| compound | symmetry | case | method | result |
|---|---|---|---|---|
| CsPbBr3 | R-3c | +3% biaxial strain in the (0001) plane, other dimensions held | rSCAN | theoretical smallest direct gap 2.399 eV |
| ordered Al₀.₂₅In₀.₇₅Te | I422 | - | r2SCAN meta-GGA | volume 32 Å³ per atom |
| K1 Li1 O1 | Cmce | +2.25% shear deformation between [100] and [010] | DFT (PBEsol) | static dielectric constant 11 |
| Ba2 Rh2 Zn1 | R3̄m | - | DFT (PBEsol) | volume 32 Å³ per atom |